Computed values

Ni2Co7 [#162] by r²SCAN -> 450 nm reflectance 59 %, 550 nm reflectance 61 %, 633 nm reflectance 67 %, 650 nm reflectance 68 %
Cr2WV [#216] by r²SCAN -> 450 nm reflectance 58 %, 550 nm reflectance 57 %, 633 nm reflectance 58 %, 650 nm reflectance 59 %
Hf3PdAu2Al3 [P-62m] by r²SCAN -> 450 nm reflectance 53 %, 550 nm reflectance 50 %, 633 nm reflectance 52 %, 650 nm reflectance 53 %
SnPdIrMg [#216] by r²SCAN -> 450 nm reflectance 32 %, 550 nm reflectance 42 %, 633 nm reflectance 49 %, 650 nm reflectance 51 %
In2CdNa [#63] by r²SCAN -> 450 nm reflectance 70 %, 550 nm reflectance 68 %, 633 nm reflectance 67 %, 650 nm reflectance 67 %
Cu8Ni4Sc [#139] by r²SCAN -> 450 nm reflectance 59 %, 550 nm reflectance 61 %, 633 nm reflectance 60 %, 650 nm reflectance 60 %
Ru2CaGeP [#107] by r²SCAN -> 450 nm reflectance 40 %, 550 nm reflectance 46 %, 633 nm reflectance 43 %, 650 nm reflectance 42 %
Cu3Y5 [#123] by r²SCAN -> 450 nm reflectance 38 %, 550 nm reflectance 53 %, 633 nm reflectance 60 %, 650 nm reflectance 61 %
ScNi2Cu [I4/mmm] by r²SCAN -> 450 nm reflectance 56 %, 550 nm reflectance 58 %, 633 nm reflectance 60 %, 650 nm reflectance 61 %
Ta3Ga [Cmcm] by r²SCAN -> 450 nm reflectance 50 %, 550 nm reflectance 54 %, 633 nm reflectance 58 %, 650 nm reflectance 59 %
Ga3CuSr4 [#25] by r²SCAN -> 450 nm reflectance 47 %, 550 nm reflectance 46 %, 633 nm reflectance 51 %, 650 nm reflectance 52 %
GaSrSb [#62] by r²SCAN+rVV10 -> 450 nm reflectance 48 %, 550 nm reflectance 47 %, 633 nm reflectance 44 %, 650 nm reflectance 44 %